Computed values

Calculations on an H atom (neighbours In at 1.87 Å (which has 4 O), In at 1.90 Å (4 O); nearest O at 2.68 and 2.70 Å) at an O vacancy holding one H (charge +1; as H on metal; the missing O was bonded to 2 In and 1 Ga; nearest metals In at 2.0 Å, Ga at 2.0 Å, In at 2.1 Å, Ga at 3.0 Å and In at 3.5 Å) in amorphous InGaZnO4 of low density (5.24 g/cm³) with HSE06 on r2SCAN geometries (remark: such values missed their lab check, which had only other elements; a learned potential made the glass) yield a ²H quadrupole coupling constant C_Q of 0.061 MHz and an EFG tensor asymmetry of 0.29.
With LAK on r2SCAN geometries, we obtain for an H atom (neighbours In at 1.84 Å (which has 5 O), In at 2.23 Å (5 O); nearest O at 2.63 and 2.82 Å) at an O vacancy holding one H (charge -1; as H on metal; the missing O was bonded to 2 In and 2 Zn; nearest metals In at 2.2 Å, In at 2.2 Å, Zn at 2.5 Å, Zn at 2.9 Å and Zn at 3.0 Å) in amorphous indium gallium zinc oxide with an atomic ratio of In:Ga:Zn = 2:1:2 (remark: such values missed their lab check, which had only other elements; a learned potential made the glass; it may ionize in a larger cell; metals trap two of the electrons, and in HSE06 such forms are almost never as stable as charge +1; includes a lasting rearrangement of the glass) a ²H quadrupole coupling constant C_Q of 0.035 MHz and an EFG tensor asymmetry of 0.73.
With HSE06 on r2SCAN geometries, we obtain for an H atom (neighbours Zn at 1.67 Å (which has 3 O), In at 1.92 Å (4 O); nearest O at 2.67 and 2.68 Å) at an O vacancy holding one H (charge -1; as H on metal; the missing O was bonded to 3 In and 1 Zn; nearest metals Zn at 1.8 Å, In at 2.2 Å, In at 2.7 Å, In at 2.8 Å and In at 3.4 Å) in amorphous indium gallium zinc oxide with an atomic ratio of In:Ga:Zn = 2:1:1 (remark: such values missed their lab check, which had only other elements; a learned potential made the glass; it may ionize in a larger cell; metals trap two of the electrons, and in HSE06 such forms are almost never as stable as charge +1) a ²H quadrupole coupling constant C_Q of 0.062 MHz and an EFG tensor asymmetry of 0.33.
With HSE06 on r2SCAN geometries, we obtain for an H atom (neighbours Zn at 1.63 Å (which has 4 O), Zn at 1.71 Å (4 O); nearest O at 2.42 and 2.54 Å) at interstitial H (charge -1; as H on metal; nearest metals Zn at 1.6 Å, Zn at 1.7 Å, Ga at 2.3 Å, Zn at 2.8 Å and In at 3.1 Å) in amorphous indium gallium zinc oxide with an atomic ratio of In:Ga:Zn = 1:3:6 (remark: such values missed their lab check, which had only other elements; a learned potential made the glass; usually not the lowest form at this charge) a ²H quadrupole coupling constant C_Q of 0.073 MHz and an EFG tensor asymmetry of 0.14.
With LAK on r2SCAN geometries, we obtain for an H atom (neighbours In at 1.87 Å (which has 5 O), In at 2.08 Å (5 O), In at 2.36 Å (5 O); nearest O at 2.61 and 2.65 Å) at an O vacancy holding two H (charge 0; as two H on metals; the missing O was bonded to 3 In; nearest metals In at 2.0 Å, In at 2.4 Å, In at 2.5 Å, In at 2.6 Å and In at 3.1 Å) in amorphous indium gallium zinc oxide with an atomic ratio of In:Ga:Zn = 5:1:6 (remark: such values missed their lab check, which had only other elements; a learned potential made the glass; includes a lasting rearrangement of the glass) a ²H quadrupole coupling constant C_Q of 0.055 MHz and an EFG tensor asymmetry of 0.34.
With HSE06 on r2SCAN geometries, we obtain for an H atom (neighbours Zn at 1.67 Å (which has 3 O), Zn at 1.79 Å (4 O); nearest O at 2.96 and 2.98 Å) at an O vacancy holding two H (charge +2; as one H on metal and a hydroxyl; the missing O was bonded to 4 Zn; nearest metals Zn at 2.0 Å, Zn at 2.3 Å, Zn at 2.3 Å, Zn at 2.3 Å and Zn at 3.5 Å) in amorphous In-Ga-Zn oxide (In:Ga:Zn = 1:1:4) (remark: such values missed their lab check, which had only other elements; a learned potential made the glass) a ²H quadrupole coupling constant C_Q of 0.047 MHz and an EFG tensor asymmetry of 0.65.
With DFT (r2SCAN), we obtain for an H atom (neighbours Ga at 1.58 Å (which has 4 O); nearest O at 2.46 and 2.58 Å) at interstitial H (charge -1; as H on metal; nearest metals Ga at 1.6 Å, Ga at 2.5 Å, Ga at 2.6 Å, Ga at 2.8 Å and Ga at 3.7 Å) in Ga₂O₃ in the amorphous phase (remark: such values missed their lab check, which had only other elements; a learned potential made the glass; usually not the lowest form at this charge; includes a lasting rearrangement of the glass) a ²H quadrupole coupling constant C_Q of 0.064 MHz and an EFG tensor asymmetry of 0.09.
Calculations on an H atom (of a hydroxyl; nearest O at 0.971 and 2.54 Å; its O has Ga at 1.99 Å (which has 5 O), Ga at 2.02 Å (4 O), In at 2.43 Å (5 O)) at an O vacancy holding two H (charge +2; as one H on metal and a hydroxyl; the missing O was bonded to 2 In, 1 Ga and 1 Zn; nearest metals Ga at 1.7 Å, In at 2.2 Å, Zn at 2.6 Å, In at 2.7 Å and Ga at 3.7 Å) in amorphous indium gallium zinc oxide with an atomic ratio of In:Ga:Zn = 1:3:2 with DFT (r2SCAN) (remark: such values missed their lab check, which had only other elements; a learned potential made the glass) yield a ²H quadrupole coupling constant C_Q of 0.285 MHz and an EFG tensor asymmetry of 0.02.